wurtzite AlN, O substitutional on N paired with a Ti substitutional on Al (ON–TiAl), charge 0, spin 1, about Cs symmetry, nucleus: Al with 4 N at 1.85 to 1.92 Å, 2.98 Å from the atom with the most spin, mean of 2 alike by r2SCAN on HSE06 geometries => quadrupole coupling eQVzz/h of ²⁷Al 1.76 MHz, net spin on the atom (in its Voronoi cell) 0.014 electrons
sublimation Ga2(C7H10F6NO2)2(Me)4(s) → Ga2(C7H10F6NO2)2(Me)4(g) (C7H10F6NO2 has SMILES COCCNCC([O-])(C(F)(F)F)C(F)(F)F), molecular crystal, space group P21/c, 2 formula units per primitive cell, hypothetical packing copied from the In analogue by rev-vdW-DF2 (remark: this method missed its lab check on differences between like compounds; probably too high, as the crystal has no thermal expansion or disorder; the molecule's bonds changed as the crystal relaxed, so its structure may be wrong) => sublimation entropy at 298 K and 1 bar 257 J/(mol K)
ordered Hf0.5Zr0.5O2 (Pc), Rh substitutional on Hf (RhHf), net spin 1 μB at charge -4 and 0 μB at charge -5, in a metastable form at charge -5 by DD-r2SCAN (remark: it has rearranged away from the named sites; one charge is never the lowest (negative U); such barriers missed their lab check, and real ones can be far lower) => classical capture barrier from the configuration-coordinate curves (electron capture at charge -4) 0.05 eV, Marcus capture barrier (electron capture at charge -4) 0.04 eV
α-cristobalite SiO2(101) with 4.9 single silanols per nm², band of the Si-O stretch of OH bonded to Si (mixed with the bend of OH bonded to Si; motion of the slab's own bonds; 8 modes per cell) at the reacting site after the step O-MoOCl3* + H2O → O-MoOCl2(OH)* + HCl (earlier: MoOCl4 binds at O-H and loses Cl as HCl), 1.6 nm² cell by DFT (PBEsol) (remark: the product may have lower forms) => mean length of the stretching bonds 1.641 Å
monoclinic ZrO2, C substitutional on O paired with a Nb substitutional on Zr (CO–NbZr), charge 0, spin 1/2, on the O site with 4 Zr at a mean 2.21 Å, about C1 symmetry, nucleus: O with 1 Nb at 2.03 Å and 2 Zr at 2.10 to 2.16 Å, 2.74 Å from the atom with the most spin by HSE06 hybrid DFT (remark: this charge is never the stable one) => net p spin on the atom (in its PAW sphere) 0.012 electrons
substitutional Cl at the O site in a-InGaZnO with In:Ga:Zn = 2:1:2 by HSE06 hybrid DFT (remark: a learned potential made the glass; not checked against measurements; some of the neutral vacancies are shallow in r2SCAN, and may ionise in a larger cell) => standard deviation over sites of the Fermi level, counted upwards from the conduction band minimum, at which the ion takes two electrons and parts into a neutral O vacancy and a distant ion (charge +1) 0.28 eV
amorphous 1:1:2 indium-gallium-zinc oxide, Zn atom (neighbours O at 2.00, 2.07, 2.15 and 2.34 Å; H at 1.64 Å; nearest metal In at 3.02 Å; 1.64 Å from the defect) at an O vacancy holding one H (charge -1; as H on metal; the missing O was bonded to 1 In and 3 Zn; nearest metals Zn at 1.7 Å, In at 1.8 Å, Zn at 2.2 Å, Zn at 2.5 Å and Zn at 3.5 Å) by LAK ΔSCF on r2SCAN geometries (remark: not checked against measurements; a learned potential made the glass; it may ionize in a larger cell; metals trap two of the electrons, and in HSE06 such forms are almost never as stable as charge +1; without the cell's charged background, about 0.2 eV higher per unit of positive charge) => core-level Zn 2p binding-energy shift (relative to its element's mean in the defect-free film) 0.08 eV
the aqueous cleavage of the Si-Ge bond of SiH2(GeH3)-GeH3 (a cluster model of SiGe) by F⁻, 2 further explicit waters, etchant at 1 mol/L, associative path by ωB97M-V/C-PCM//B3LYP-D4 (remark: this method missed its lab check; ωB97M-V's barriers for Ge and SiGe are far above those from measured etch rates) => Gibbs energy barrier at 25 °C (largest rise from the reactants or any minimum reached first) 54.8 kJ/mol, log10 of the Eyring rate per bond in s⁻¹ (25 °C, 1 mol/L of etchant) 3.2
amorphous 3:2:1 indium-gallium-zinc oxide, O atom (of those within 4 Å) whose 1s level changes most at an O vacancy (charge 0) by r2SCAN with half a core hole (remark: such values missed their lab check; a learned potential made the glass; some sites may ionize in a larger cell; some sites aren't minima in HSE06; some sites include a lasting rearrangement of the glass) => onset of the O K-edge absorption (where the cross-section reaches 0.25 Mb, with 1 eV broadening, calibrated to ZnO's measured peak, mean over the 7 sites where it's bonded to 1 In, 1 Ga and 1 Zn) 531.60 eV, centroid of the O K-edge absorption (over 528 to 548 eV, with 1 eV broadening, calibrated to ZnO's measured peak, mean over 32 sites) 538.65 eV, centroid of the O K-edge absorption (over 528 to 548 eV, with 1 eV broadening, calibrated to ZnO's measured peak, lowest of 32 sites) 537.75 eV, centroid of the O K-edge absorption (over 528 to 548 eV, with 1 eV broadening, calibrated to ZnO's measured peak, highest of 32 sites) 539.56 eV, scatter (1σ) of the centroid of the O K-edge absorption (over 32 sites) 0.45 eV, centroid of the O K-edge absorption (over 528 to 548 eV, with 1 eV broadening, calibrated to ZnO's measured peak, mean over the 7 sites where it's bonded to 2 In and 1 Ga) 538.57 eV
am-Al2O3 with a surface OH concentration of 7.2 per nm², N atom (bonded to C and Ta; accepting an H bond from O) of intact adsorbed Ta(NtBu)(NEt2)3, coverage 0.45 per nm² by r2SCAN on r2SCAN+rVV10 geometries (remark: one small patch, and a learned potential made the glass; the surface is metastable, as it has a lower form; at best metastable, as a reacted form is lower) => Bader charge of N (ground state) -1.35 e, Bader charge of N (with the core hole, counting its charge) -1.19 e, adsorbate's gain of Bader electrons with the core hole (which overstates the charge transfer) 0.13
N_O near the a-HfO2/a-InGaZn4O7 interface, 1.7 Å into the amorphous HfO2 from interface 2, at a site bonded to 3 Hf by HSE06 hybrid DFT (remark: one site in one model) => net spin moment (charge state +3) 0.00 μB, length of the N atom's shortest bond, to O (charge state +3) 1.400 Å, intrinsic atomic orbital (IAO) charge of the N atom (charge state +3) -0.18 e
amorphous In-Zn oxide (In:Zn = 1:2), 48 Zn atoms, defect-free, quenched sample 6 by r2SCAN meta-GGA (remark: not checked against measurements; a learned potential made the glass) => mean initial-state Zn 1s binding-energy shift (of the 42 bonded to 4 O, relative to the mean of all) 0.01 eV, mean initial-state Zn 1s binding-energy shift (of the 6 bonded to 5 O, relative to the mean of all) -0.07 eV
Ru(0001) (clean), band of the in-plane vibration of H bonded to three Ru (mixed with the up-and-down vibration of H bonded to three Ru; the higher in wavenumber of 2 such; 3 modes per cell) at the reacting site before the step SiH2* → SiH* + H* (earlier: SiH4 dissociates at its bond to H, then the fragment gives H to the face), 1.0 nm² cell by rev-vdW-DF2 (remark: not checked against measurements; one H had left the Si atom beforehand, which the equation doesn't show) => infrared intensity (per cell, field normal to the surface) 1.4 km/mol
intermediate of the gas-phase addition Nb((CH3)3CN)(N(CH3)2)3 + BCl3 → Nb(BCl2NC(CH3)3)(N(CH3)2)3Cl, singlet, with both the old and the new bonds by PW6B95-D3(BJ)//ωB97X-D3(BJ) (remark: not checked against measurements) => enthalpy at 298 K relative to the separated reactants -136.5 kJ/mol
a-InGaO (In:Ga = 1:2), Ga atom (bonded to 4 O; 3.42 Å from the defect) at interstitial H (charge -1; as H on metal; nearest metals In at 1.8 Å, In at 1.9 Å, Ga at 2.6 Å, Ga at 3.0 Å and Ga at 3.1 Å) by LAK on r2SCAN geometries (remark: such values missed their lab check; a learned potential made the glass; usually not the lowest form at this charge; includes a lasting rearrangement of the glass) => quadrupole coupling C_Q of ⁷¹Ga 19.9 MHz
rhombohedral perovskite LaAlO3, Mn interstitial migration, path: the lowest for long-range travel along one line, charge 0 by DFT (PBEsol) (remark: rough, as the host's stress is far from linear; a rival form or path lies close; the supercell may bias an open shell's anisotropy; not checked against measurements) => slope of the migration barrier with tensile biaxial strain in the (001) plane -213 meV/%, slope of the migration barrier with tensile strain under uniaxial stress along [100] (minimum over orientations) -293 meV/%, slope of the migration barrier with tensile strain under uniaxial stress along [100] (maximum over orientations) 105 meV/%